Simulation summary

At the r²SCAN level, Sr7Fe2Se10 [C2/m] shows a maximum local moment m_max of 3.45 μ_B, a μ0M of 0.00 T and an energy by which FM order is favored over the best competing order of -192 meV per magnetic atom.

At the r²SCAN level, TmNi2In3 [Imm2] shows a density of 9.25 g/cm3, a ΔE vs. competing phases of 162 meV per atom and an electronic DOS g(EF) of 0.37 per eV per atom.